{"compound": "LaF3(0001) facet", "system": "ligand transfer F* + Sn(acac)2 → acac* + SnF(acac), which hands acac to a top La atom (originally bonded to 9 F), periodic surface cell, 1.33 nm² in area", "method": "r2SCAN+rVV10", "remark": "the ligand ends on another atom", "O-La distance in the product between the atoms that were meant to bond [Å]": 3.53}